First-principles data

- HfSiO4-on-silicon system with (001) substrate orientation, O atom (bonded to 2 Si at 1.64 to 1.66 Å with an angle of 141°; 4.2 Å from the defect's centre; 0.1 Å into the Si from the interface) at a Si dangling bond (backed by three Si) (charge -1; 0.3 Å into the Si from the interface) in a stack: HSE06 ΔSCF (remark: atoms' shifts narrowly missed their lab check; one small model of the interface; includes this model's interface dipole) EB − ⟨EB⟩ for O 1s (average taken inside the amorphous HfSiO4 without the defect) -0.79 eV
- the aqueous cleavage of the Al-N bond of Al(OH)2(H2O)-NHAl(OH)2(H2O) (a cluster model of AlN) by H2O2 (keeping its O-O bond), 3 further explicit waters, etchant at 1 mol/L, a path on which the metal first binds the new group: PBE0-D3(BJ)/SMD//B3LYP-D4 (remark: this method missed its lab check; includes the metal's uptake of water; the metal may hold too few waters; forms with a further bridge, which can be much lower, were left out) free energy of the product complex with respect to the isolated reactants at 25 °C -27.8 kJ/mol
- organosilicate glass (SiCOH) with one methyl group to each Si (modelled as Si22C22O33H66), reaction Si-O + HCl → Si-Cl + H-O of one molecule with one Si-O bond, lowest found in a search over such bonds: r2SCAN+rVV10 (remark: barely checked against measurements; the glass is a bond-switching model; probably about 0.2 eV too low, to judge by coupled cluster on molecules) ETS (vs. free gas + empty glass) 0.81 eV
- polar orthorhombic (Pca21) ZrO2 with Lu on 3.12% of the cation sites and Nb on 3.12% of the cation sites, stress-free, one quasi-random Zr30LuNbO64 cell, lowest unconstrained path found for polarization reversal in 32 formula units: HSE06 on r2SCAN+rVV10 geometries (remark: not checked against measurements) barrier height for polarization switching 33.7 meV per formula unit
- gas-phase ion-pair formation e⁻ + ZrCl4(NCMe) → ZrCl3(NCMe)⁺ + Cl⁻ + e⁻, NCMe: acetonitrile: r2SCAN-D4//ωB97X-D3(BJ) (remark: not checked against measurements) 0 K thermochemical limit for the reaction 6.95 eV
- isolated slab with 5 metal-atom layers built from bulk ferroelectric Pca21 Hf0.5Zr0.5O2 in the (010) orientation, spontaneous polarization along c, Hf/Zr/Hf/Zr plane sequence, bare slab: r2SCAN+rVV10 (remark: not checked against measurements) σ_surf along the 5.06 Å cell vector (tension-positive convention) 1.08 N/m, surface stress component perpendicular to the 5.06 Å axis (positive in tension) 1.93 N/m, shear surface stress along the 5.06 Å cell edge (absolute value) 2.58 N/m
- a-InGaZnO4 (cooling rate 270 K/ps), O atom (bonded to 2 Ga and 1 Zn; 2.99 Å from the defect) at an O vacancy holding two H (charge 0; as two H on metals; the missing O was bonded to 2 In and 1 Ga; nearest metals Ga at 1.8 Å, In at 2.3 Å, Zn at 2.8 Å, In at 2.9 Å and Zn at 3.5 Å): DFT-r2SCAN (remark: not checked against measurements; a learned potential made the glass; includes a lasting rearrangement of the glass; with the core hole its sign may differ) ΔEB(O 1s, initial state) with respect to the pristine-film O average 0.05 eV, change in the atom's initial-state O 1s binding energy on introducing the defect 0.02 eV
- additional H atom in a-Ti35Si22N43, averaged over cells: DFT-r2SCAN (remark: not checked against measurements; a learned potential made the glass) zero-point correction to the solution energy at the most stable site (from H2 gas) 0.07 eV, zero-point correction to the activation energy of permeation (from H2 gas) -0.01 eV, zero-point correction to the activation energy of diffusion -0.08 eV